First-principles data

Q: What does PW6B95-D3(BJ)//ωB97X-D3(BJ) give for the gas-phase insertion Ga(CH3)3 + SiH2 → Ga(SiH2CH3)(CH3)2?
A: The enthalpy change of the reaction at 298 K is -248.9 kJ/mol.